Ba2SbAs3Bi2 (space group P1, triclinic) by r2SCAN meta-GGA → avg. distance from Sb to its 2 NNs 2.773 Å
Mg2Sr3BaSb2As2 (space group Cm, monoclinic) by r2SCAN meta-GGA → avg. distance from Sb to its 2 NNs 3.019 Å, avg. distance from As to its 2 NNs 2.694 Å
SrSbAs2 (space group C2/m, monoclinic) by r2SCAN meta-GGA → avg. distance from Sb to its 2 NNs 2.614 Å, avg. distance from As to its 2 NNs 2.533 Å